{"compound": "TaGe2", "space_group": "P6222", "system": "(0001) surface, 11.2 Å film", "method": "PBEsol", "E_surf [J/m^2]": 2.04}
{"compound": "Cs4PdNiSb4", "space_group": "C2/m", "system": "(010) surface, 15.1 Å film", "method": "PBE", "remark": "doubtful: it includes the strain energy of another functional's geometry", "E_surf [J/m^2]": 0.13}
{"compound": "WRuN", "space_group": "P4/nmm", "system": "(100) surface, 5.7 Å film", "method": "r2SCAN", "remark": "doubtful: it includes the strain energy of another functional's geometry", "E_surf [J/m^2]": 2.38}
{"compound": "rhombohedral CuCoSi4", "space_group": "R-3m", "system": "(11-20) surface plane, 3.9 Å film", "method": "PBEsol", "E_surf [J/m^2]": 1.42}
{"compound": "cubic SnRh", "space_group": "P213", "system": "(001) surface plane, 10.2 Å film", "method": "PBEsol", "remark": "doubtful: it includes the strain energy of another functional's geometry", "E_surf [J/m^2]": 1.21}
{"compound": "rhombohedral InScO3", "space_group": "R3c", "system": "(11-20) surface plane, 5.4 Å film", "method": "vdW-DF-cx", "remark": "doubtful: it includes the strain energy of another functional's geometry", "E_surf [J/m^2]": 1.45}
{"compound": "monoclinic CoIn2Na3O6", "space_group": "C2/m", "system": "(010) surface plane, 14.1 Å film", "method": "PBEsol", "E_surf [J/m^2]": 1.30}
{"compound": "Sc3InAlN5", "space_group": "I4mm", "system": "(110) surface, 6.7 Å film", "method": "PET-MAD-S 1.6 (machine-learned potential)", "E_surf [J/m^2]": 1.16}